{"formula": "Co at the Σ5 (210)[001] symmetric tilt grain boundary of Rh (fcc)", "case": "substituting for Rh, 1.24 solute atoms per nm²", "xc": "r2SCAN meta-GGA", "shortest Co-Rh distance [Å]": 2.32, "Bader charge of the Co solute [e]": 0.45, "expansion normal to the boundary, relative to the clean one [Å]": -0.04, "magnetic moment of the Co solute [μB]": 2.14}